Simulation summary

## monoclinic ZrO2, H in an interstitial position paired with H in an interstitial position, charge -1, spin 1/2, about C1 symmetry, nucleus: Zr with 7 O at 2.06 to 2.28 Å, 3.32 Å from the atom with the most spin
PBEsol on HSE06 geometries results
remark: not checked against measurements; this charge is never the stable one
⁹¹Zr quadrupole coupling constant C_Q: -20.9 MHz